First-principles data

| Crystal | Space group | Theory | Valence-band spin splitting [meV] | CB spin splitting [meV] |
|---|---|---|---|---|
| Ba5OS4 | I4, tetragonal | r2SCAN + SOC | 0.00 | 0.00 |